Computed values

1. MgHg₃Se₄ [P4̄3m, no. 215], Se-site vacancy, optimal growth conditions for forming the defect: r2SCAN+rVV10 with HSE06 band edges (remark: further charges may be stable) defect formation energy at mid-gap 0.77 eV